At the AM05 level, the molybdenum cobalt silicide MoCoSi (Pnma, #62) (remark: doubtful: it includes the strain energy of another functional's geometry) shows a formation energy of -0.58 eV per atom. At the r²SCAN level, BaO₆RuSb₂Sr₂ (P3m1, #156) shows a density of states within about 0.4 eV of the Fermi level of 0.301 states/eV per atom. At the r²SCAN level, Br₅ClCs₂Ti (I4mm, #107) shows a volume of 34.6 Å³ per atom. According to SevenNet-l3i5+D3(BJ) (machine-learned potential), a neutral sulfur-site vacancy in Ga₄SSe₃ (Pmn2₁, #31) (32-atom supercell, elemental reference states) has a formation energy of 2.72 eV. At the r²SCAN level, the (110) face of nickel arsenide Ni₅As₂ (Ibam, #72) (slab thickness = 10.3 Å) shows a mean distance to the nearest neighbour of 2.346 Å, a distance between the film's outermost nuclei of 9.117 Å and a shortest distance between two atoms of 2.301 Å. At the GGA-PBEsol level, a neutral silver-site vacancy in Ca-Au-Ag compound Ca₂AuAg (Fm3̄m, #225) (32-site supercell) shows a density of states within about 0.4 eV of the Fermi level of 0.629 states/eV per atom. According to HSE06+D3(BJ), an isolated sheet of SSeW (Pnma, #62) (2-layer stack) (remark: doubtful) has an electron effective mass of 0.61 electron masses. According to MS-PBEl, the (112̄0) face of lanthanum yttrium sulfide LaYS₂ (R3̄m, #166) (slab thickness = 3.9 Å) (remark: doubtful: it includes the strain energy of another functional's geometry) has a surface energy of 0.96 J/m². At the optB88-vdW level, an isolated sheet of aluminum bismuth selenide AlBiSe (P2₁/m, #11) (2-layer stack) shows an ionization energy of 4.49 eV. In experiments on undoped O4SiZr (body-centred tetragonal, I41/amd), the band gap is 6.5 eV (approximate experimental value). According to B1WC, a palladium substitutional on silicon in zircon-type O₄SiZr (1 out of 6) has a calculated widest gap near the Fermi level of 2.563 eV and a calculated gap between filled and empty levels of 2.139 eV. At the r²SCAN+SOC level, the (110) face of Sc-V-Ru compound Sc₃VRu₄ (P4/mmm, #123) (slab thickness = 4.4 Å) (remark: doubtful: it includes the strain energy of another functional's geometry) shows a surface energy of 2.09 J/m². According to GGA-PBEsol, the (110) face of Rh-Co compound RhCo (I4₁/amd, #141) (slab thickness = 7.7 Å) has a surface energy of 2.76 J/m². According to LDA, a neutral indium-site vacancy in scandium indium telluride ScInTe₂ (R3m, #160) (28-atom supercell, elemental reference states) (remark: doubtful: it includes the strain energy of another functional's geometry) has a formation energy of 0.32 eV. According to HSE, the (001) surface of Pd8Al (I4/mmm) (5.8 Å film) has a work function of 5.02 eV. According to HSE, the (110) face of Hf-Pd-Cu compound HfPdCu (I4mm, #107) (slab thickness = 7.1 Å) has a calculated band gap of 0.00 eV. At the GGA-PBEsol level, Fe substituting for Mn (site 2 of 4) in Nb3WMn8 (P3m1) (1 in 24) shows a density of states within about 0.4 eV of the Fermi level of 1.392 states/eV per atom, a spin polarisation near the Fermi level of -1.03 %, a net spin moment of the cell of 0.116 μB and a largest spin moment on one atom of 0.618 μB.